| Formula | Symmetry | Case | Functional | Substitution energy [eV] |
|---|---|---|---|---|
| La₅Ni₅Cu₂ | C2/m | Ca(La) center (11-fold site), 1 in every 15 substituted | HSE | 0.60 |